Simulation summary

TaCuLi2S4 (Pmn2_1) by r²SCAN+SOC → valence spin splitting 47 meV, valence spin splitting coefficient α 0.22 eV Å, conduction spin splitting 6 meV, conduction spin splitting coefficient α 0.16 eV Å
Cu4BaSe3 (Cmcm) by r²SCAN+SOC → valence spin splitting 0.00 meV, valence spin splitting coefficient α 0.00 eV Å, conduction spin splitting 0.00 meV, conduction spin splitting coefficient α 0.00 eV Å
NbO2 (P21/c) by r²SCAN+SOC → valence spin splitting 0.00 meV, valence spin splitting coefficient α 0.00 eV Å, conduction spin splitting 0.00 meV, conduction spin splitting coefficient α 0.00 eV Å
BeNa2GeCl6 (R3) by r²SCAN+SOC → valence spin splitting 3 meV, conduction spin splitting 7 meV, conduction spin splitting coefficient α 0.09 eV Å
InHCl (I4/mmm) by r²SCAN+SOC → valence spin splitting 0.00 meV, valence spin splitting coefficient α 0.00 eV Å, conduction spin splitting 0.00 meV, conduction spin splitting coefficient α 0.00 eV Å
CdSb2 (Pna2_1) by r²SCAN+SOC → valence spin splitting 0.00 meV, conduction spin splitting 0.00 meV
LiNa2BO3 (C2) by r²SCAN+SOC → valence spin splitting 0.00 meV, conduction spin splitting 0.00 meV
VOF3 (Cm) by r²SCAN+SOC → valence spin splitting 0.00 meV, conduction spin splitting 0.00 meV
Al11AgO17 (Ama2) by r²SCAN+SOC → valence spin splitting 3 meV, conduction spin splitting 0.00 meV
VAlO4 (P6_3mc) by r²SCAN+SOC → valence spin splitting 0.00 meV, conduction spin splitting 0.00 meV
BaNbO6As (P2_1/c) by r²SCAN+SOC → valence spin splitting 0.00 meV, valence spin splitting coefficient α 0.00 eV Å, conduction spin splitting 0.00 meV, conduction spin splitting coefficient α 0.00 eV Å
C18H12Br2 (P2_1/c) by r²SCAN+SOC → valence spin splitting 0.00 meV, valence spin splitting coefficient α 0.00 eV Å, conduction spin splitting 0.00 meV, conduction spin splitting coefficient α 0.00 eV Å
NpInRb2O6 (Fm-3m) by r²SCAN+SOC → valence spin splitting 0.00 meV, valence spin splitting coefficient α 0.00 eV Å, conduction spin splitting 0.00 meV, conduction spin splitting coefficient α 0.00 eV Å
In2LaKBr6 (R3) by r²SCAN+SOC → valence spin splitting 21 meV, valence spin splitting coefficient α 0.09 eV Å, conduction spin splitting 22 meV
NbCuCs2S4 (Fddd) by r²SCAN+SOC → valence spin splitting 0.00 meV, valence spin splitting coefficient α 0.00 eV Å, conduction spin splitting 0.00 meV, conduction spin splitting coefficient α 0.00 eV Å
KSiSe3 (P-1) by r²SCAN+SOC → valence spin splitting 0.00 meV, valence spin splitting coefficient α 0.00 eV Å, conduction spin splitting 0.00 meV, conduction spin splitting coefficient α 0.00 eV Å